{"compound": "(100)-oriented Si slab with a 2×1 reconstruction and every dimer atom singly terminated by H", "system": "recoil ejection of Si from the surface, kick along the outward normal to the Si atom, which has 4 Si-Si bonds to the surface and lies 2.61 Å below the highest atom, 1.18 nm² cell at 0 K", "method": "RPBE on r²SCAN geometries", "remark": "the same calculation in r2SCAN missed its lab check on differences between elements' cohesive energies", "frozen-atom removal energy (to take neutral Si far away with every atom frozen) [eV]": 8.37}